DFT results

crystal  space group  method  result  measured
monoclinic RhSbAs  P21/c  HSE06 hybrid DFT  calculated E_g (direct) 0.74 eV  band gap = 0.4 eV (ceramic, 300 to 500 K, thermal gap, approximate, resistivity vs temperature)
Zr2N2S  P-3m1  HSE06 hybrid DFT  calculated E_g (direct) 2.59 eV; volumetric mass density 5.59 g/cm³; energy above the lowest-energy combination of other phases 13 meV atom⁻¹  -
orthorhombic Na2Te3  Immm  HSE06 hybrid DFT  calculated E_g (direct) 1.25 eV  -
monoclinic HgCd2Br6  C2/m  HSE06 hybrid DFT  calculated E_g (direct) 3.40 eV  -
bixbyite indium(III) oxide  Ia-3  r2SCAN+rVV10  calculated E_g (direct) 1.65 eV  band gap = 2.6 eV
orthorhombic IrSbSe  Pmn21  HSE06 hybrid DFT  calculated E_g (direct) 2.10 eV  -
monoclinic CsSbS2  C2/c  HSE06 hybrid DFT  calculated E_g (direct) 2.55 eV  -
LiGaH4  I-4  HSE06 hybrid DFT  calculated E_g (direct) 6.81 eV  -